Computed values

Formula & Symmetry & System & Functional & Remark & ¹⁷O isotropic hyperfine coupling constant [MHz] & Anisotropic ¹⁷O hyperfine coupling constant b (A∥ = a + 2b) [MHz] & Electric quadrupole interaction constant eQV_zz/h of O-17 [MHz] & η$_{EFG}$ & Integrated spin magnetization in the atom's Voronoi volume [electrons] & N$_s$↑ − N$_s$↓ in the atom's PAW sphere [electrons] \\
\hline
alpha-quartz SiO$_2$ & P3$_2$21, No. 154 & substitutional nitrogen on the oxygen site ($\mathrm{N_{O}}$), charge 0, spin 1/2, about C1 symmetry, nucleus: O with 2 Si at 1.61 Å, 2.69 Å from the atom with the most spin, the higher in isotropic coupling's size of 2 such & hybrid DFT (HSE06) & - & -3.27 & -6.21 & -5.29 & 0.33 & 0.032 & 0.001 \\
monoclinic HfO2 & P21/c & F on O's site next to interstitial H, charge -1, spin 1/2, on the O site with 3 Hf at a mean 2.08 Å, about C1 symmetry, nucleus: O with 3 Hf at 2.01 to 2.11 Å, 3.53 Å from the atom with the most spin & hybrid DFT (HSE06) & this charge is never the stable one & -6.68 & -3.65 & 1.12 & 0.63 & 0.059 & 0.001 \\